Computed values

Ba4Zr3O10 in the Ruddlesden-Popper structure, (001) film at +2% biaxial strain, space group Cmce, the ideal Ruddlesden-Popper cell's axes a ≤ b, single domain at 0 K and fixed strain by r2SCAN+rVV10 with PBEsol's Born charges and ε∞ (remark: not checked against measurements) → secant permittivity along the film normal between ±1 MV/cm 24.2, out-of-plane induced polarization at 1 MV/cm 2.05 μC/cm², stored energy density U (E = 1 MV/cm, out of plane) 1.02 J/cm³
gaseous SiH3(StBu), name: (tert-butanethiolato)silane by binary-encounter-Bethe (BEB) theory on G0W0 levels//ωB97X-D3(BJ) (remark: not checked against measurements) → electron-impact TICS at 70 eV 20.2 Å², electron-impact TICS at 100 eV 19.2 Å², electron-impact TICS at 200 eV 14.7 Å², electron-impact TICS at 500 eV 8.34 Å², electron-impact TICS at 1000 eV 4.99 Å²
Zn on Hf's site near the interface of amorphous HfO2 on amorphous InGa3Zn2O8, 5.6 Å into the amorphous HfO2 from interface 2, at a site bonded to 7 O by DFT-HSE06 (remark: one site in one model; a metastable level; involves a charge at which the stack's own anions bond to each other; not converged with the cell's size; this method missed its lab check) → thermodynamic transition level ε(+2/+1) relative to the valence band maximum of amorphous InGa3Zn2O8 1.29 eV, EC − Et (+2/+1, a-InGa3Zn2O8) 1.57 eV, thermodynamic transition level ε(+2/+1) relative to the valence band maximum of amorphous HfO2 1.18 eV, EC − Et (+2/+1, a-HfO2) 4.37 eV
reaction Ir(C2H4)2(acac)* + O* → Ir(CH3C(O)CC(CH3)O)(C2H4)2* + OH* on Ir(211) precovered with 7.7 O per nm², 1.82 nm² cell, acac: acetylacetonate by optB88-vdW//rev-vdW-DF2 (remark: the same calculation in rev-vdW-DF2 missed its lab check on clean surfaces' barriers; the barrier may be too high, as the path starts above the reactants' lowest state) → activation energy relative to the separately adsorbed reactants 2.72 eV
amorphous Ga-Zn oxide (Ga:Zn = 1:1), O atom (bonded to 1 Ga and 2 Zn; 3.11 Å from the defect) at an O vacancy holding one H (charge -1; as H on metal; the missing O was bonded to 2 Ga and 1 Zn; nearest metals Ga at 1.8 Å, Ga at 1.8 Å, Zn at 2.4 Å, Zn at 3.0 Å and Zn at 3.3 Å) by DFT-r2SCAN (remark: such values missed their lab check; a learned potential made the glass; metals trap two of the electrons) → ¹⁷O QCC (C_Q) 3.91 MHz, quadrupolar asymmetry parameter ηQ 0.08
SiO2/4H-SiC(1-100) stack, added C atom (bonded to 3 C at 1.55 to 1.57 Å; 2.3 Å into the 4H-SiC from the interface) at C on Si's site (charge -1; spin moment 1 μB; 2.3 Å into the 4H-SiC from the interface) in a stack by DFT-HSE06 (remark: one small model of the interface) → IAO atomic charge of carbon in the electronic ground state -0.01 e
the aqueous cleavage of the Ge-O bond of Ge(GeH3)3-OH (a cluster model of germanium) by F⁻, 3 further explicit waters, etchant at 1 mol/L, an alternative to the lowest path found, associative path by ωB97M-V/C-PCM//B3LYP-D4 (remark: this method missed its lab check; rough, as a constrained structure stands in for a saddle) → Gibbs free energy barrier at 25 °C (largest rise from the reactants or any preceding minimum) 76.5 kJ mol⁻¹
Zr(N(CH3)2)3Cp adsorbed on Si-terminated ZrSi2(021) (axes c < a < b) by rev-vdW-DF2 → vibrational zero-point energy change accompanying adsorption 0.08 eV, net adsorbate charge (Bader partitioning of the electron density) -0.09 e, change in work function due to adsorption of one adsorbate per 1.53 nm² -1.41 eV, top harmonic vibrational frequency of the adsorbed species 3150 1/cm
surface reaction RhH(PF3)4_ads → Rh(PF3)4_ads + H_ads on Rh(111) with 5.7 × 10¹⁴ cm⁻² of preadsorbed CO, periodic surface cell of 1.57 square nanometres by optB88-vdW//rev-vdW-DF2 (remark: the same calculation in rev-vdW-DF2 missed its lab check on clean surfaces' barriers) → forward activation barrier from the adsorbed reactant 0.20 eV
initially clean m-ZrO2(001) with 8.4 HCl/nm² adsorbed (rearranged structure), in-plane supercell area: 1.07 nm2 by r2SCAN+rVV10 (remark: a rebuilt layer, which a real surface needn't reach; from a provisional projection) → mean ICOHP of the intact Zr–O back bonds before modification, for surface Zr bonded to 2 Cl of the added atoms -4.93 eV, mean ICOHP per intact Zr–O back bond in the modified surface, surface Zr carrying 2 added Cl -4.27 eV
2×1-reconstructed Si(100) slab with both atoms of every dimer singly F-terminated, C atom (bonded to 3 H and C; one of 2 alike) of intact adsorbed AlMe2(OiPr), 0.85 nm⁻² coverage by r2SCAN+rVV10 (remark: at best metastable, as a reacted form is lower) → internuclear distance of the carbon-hydrogen bond 1.09 Å, internuclear distance of the carbon-carbon bond 1.51 Å, perpendicular height above the outermost heavy atom of the adsorbate-free substrate 1.5 Å
clean titanium (0001) surface, ordered monolayer of the thiol C10H5F17S (R-SH → RS* + ½ H2, R = 1H,1H,2H,2H-perfluorodecyl), 2.25 molecules/nm², 1 per cell by optB88-vdW on rev-vdW-DF2 geometries (remark: not checked against measurements; r2SCAN+rVV10's magnetism here may be an artefact; noisy by about 0.05 eV) → work function of the bare surface 4.58 eV